Simulation summary

Sc3AlN4 (scandium aluminum nitride) (space group I4/mmm), -0.5% biaxial strain in the (001) plane by DFT-PBEsol → lattice parameter a 4.382 Å, c-axis lattice parameter 8.721 Å, density ρ 4.321 g/cm^3, average distance from each atom to its closest neighbor 2.151 Å, minimum first-shell coordination distance d_min of N 2.099 Å, longest center-to-vertex distance in the N coordination polyhedron 2.261 Å
Li2O (lithium oxide) (space group Fm-3m), at 2.5 GPa by DFT-PBEsol → lattice parameter a 4.543 Å, density ρ 2.117 g/cm^3, average distance from each atom to its closest neighbor 1.967 Å, minimum first-shell coordination distance d_min of Li 1.967 Å, longest center-to-vertex distance in the Li coordination polyhedron 1.967 Å, relative volume change -2.761 %; vs experiment: Li2O (Fm-3m) at ambient pressure: density = 2013 kg/m³ (298 K); Li2O (antifluorite, Fm-3m) at ambient pressure: a = 4.628 Å